DFT results

Q: What does DFT (PBEsol) give for ordered Sc0.2In0.6Ga0.2N in R3m, rhombohedral ((0001) plane strained biaxially by -1.5%)?
A: The computed bandgap is 0.47 eV.

Task: estimate the HISS+SOC result for AuAgCu in I4mm, tetragonal.
Answer: computed bandgap 0.00 eV

Task: estimate the WC result for AgZn2InS4 in I-42m.
Answer: directionally averaged hole effective mass (harmonic mean) 0.328 mₑ

Q: What does hybrid DFT (HSE06) give for zinc-blende MnN?
A: The computed bandgap is 0.45 eV.

Task: estimate the hybrid DFT (HSE06) result for CdNiC2O6 in R-3, rhombohedral ((0001) biaxial strain, ε∥ = +2%, ε⊥ = 0).
Answer: net magnetization 0.20 μB/atom

Task: estimate the r²SCAN+SOC result for La2Si in Cmcm.
Answer: ΔEf -0.56 eV per atom

Task: estimate the Stillinger-Weber (force field) result for ordered Cd0.8Hg0.2Se0.2Te0.8 in I-4, tetragonal (-1.2% axial strain in the [110] direction).
Answer: average volume per atom 32.4 Å3/atom

Q: What does GW (G₀W₀@HSE06) give for ordered Ca0.25Sr0.75S in P4/mmm, tetragonal?
A: The computed bandgap is 4.43 eV.